1. O1 Pr1 Sb1 Zn1 in #129: DFT (r2SCAN) formation energy per atom -1.83 eV per atom
2. RaMoO4 in I41/a: DFT (r2SCAN) formation energy per atom -2.71 eV per atom
3. MgPdPt4As in P4/mmm: DFT (r2SCAN) formation energy per atom -0.53 eV per atom
4. Ba2 N2 Ru1 in #139: DFT (r2SCAN) formation energy per atom -0.55 eV per atom
5. La2PdCu4Ge3 in P-4m2: DFT (r2SCAN) formation energy per atom -0.56 eV per atom
6. Cl1 H6 K1 N2 in #15: r2SCAN+rVV10 formation energy per atom -0.72 eV per atom
7. Ca3PtIn3Ge2 in P-62m: DFT (r2SCAN) formation energy per atom -0.77 eV per atom
8. Br6 Ti2 Tl1 in #12: r2SCAN+U+rVV10 formation energy per atom -1.30 eV per atom
9. C13H10O4 in P-1: r2SCAN+rVV10 formation energy per atom -0.28 eV per atom
10. Cu1 Ga1 Hf1 Rh1 in #216: DFT (r2SCAN) formation energy per atom -0.57 eV per atom
11. In3 Mg3 Rh1 in #194: DFT (r2SCAN) formation energy per atom -0.27 eV per atom
12. C18H28N2O9 in #5: r2SCAN+rVV10 formation energy per atom -0.36 eV per atom
13. Ga1 Nb2 V3 in #166: DFT (r2SCAN) formation energy per atom -0.18 eV per atom
14. Al10 Fe2 Sr1 in #63: DFT (r2SCAN) formation energy per atom -0.21 eV per atom
15. C1 Si1 V3 in #62: DFT (r2SCAN) formation energy per atom -0.66 eV per atom
16. Ag3 Cu1 S2 in #88: DFT (r2SCAN) formation energy per atom -0.15 eV per atom
17. Rb6SnCl8 in R-3: r2SCAN+rVV10 formation energy per atom -2.06 eV per atom
18. La2 N2 Ni1 in #139: DFT (r2SCAN) formation energy per atom -1.25 eV per atom
19. (H3O)(H2)Cl·2H2O in Cc: r2SCAN+rVV10 formation energy per atom -0.87 eV per atom
20. CaSn3(P2O7)2 in P21/c: DFT (r2SCAN) formation energy per atom -2.23 eV per atom
21. Tl2MnBr3F in Immm: r2SCAN+U+rVV10 formation energy per atom -1.43 eV per atom
22. Fe1 O4 Ru1 in #109: r2SCAN+U formation energy per atom -1.39 eV per atom
23. Fe1 Pd9 Sb2 in #123: DFT (r2SCAN) formation energy per atom -0.30 eV per atom
24. Pd2Pt5P2 in P-1: DFT (r2SCAN) formation energy per atom -0.30 eV per atom